Computed values

Q: What does transition-state theory with Eckart tunneling on r2SCAN-D4//ωB97X-D3(BJ) give for gas-phase abstraction from IrH(CO)4 by NH2 to form Ir(CO)4 and NH3 (remark: not checked against measurements; overstated, as the saddle lies below the reactants; strong spin-orbit coupling is left out)?
A: The log10 of the rate constant in cm³ molecule⁻¹ s⁻¹ (100 °C, high-pressure limit) is -11.6, the log10 of the rate constant in cm³ molecule⁻¹ s⁻¹ (200 °C, high-pressure limit) is -11.8, the log10 of the rate constant in cm³ molecule⁻¹ s⁻¹ (300 °C, high-pressure limit) is -11.9 and the log10 of the rate constant in cm³ molecule⁻¹ s⁻¹ (400 °C, high-pressure limit) is -12.0.

Q: What does r2SCAN give for an O atom (bonded to 3 In and 1 Zn; 3.32 Å from the defect) at an O vacancy (charge 0; the missing O was bonded to 2 In and 1 Zn; nearest metals In at 1.7 Å, In at 2.2 Å, Zn at 2.4 Å, In at 3.0 Å and In at 3.1 Å) in amorphous 2:1:3 indium-gallium-zinc oxide (remark: such values missed their lab check; a learned potential made the glass)?
A: The quadrupole coupling C_Q of ¹⁷O is -3.08 MHz and the field-gradient asymmetry η is 0.73.

Task: estimate the optB88-vdW//rev-vdW-DF2 result for F–P bond cleavage in adsorbed PF, leaving F* and P*, on Mo5Si3(110) with Si termination (remark: not checked against measurements).
Answer: reaction energy (each species adsorbed separately) -1.08 eV

Task: estimate the r2SCAN on HSE06 geometries result for a nitrogen-on-oxygen antisite defect next to substitutional aluminum on the silicon site in sinoite (Si2N2O) (charge 0, spin 1, about C1 symmetry, nucleus: N with 3 Si at 1.70 to 1.73 Å, 2.71 Å from the atom with the most spin) (remark: in a test radical the isotropic part was over 25% off the all-electron value).
Answer: isotropic ¹⁴N hyperfine coupling a 3.99 MHz and axial ¹⁴N hyperfine coupling b (A∥ = a + 2b) 1.85 MHz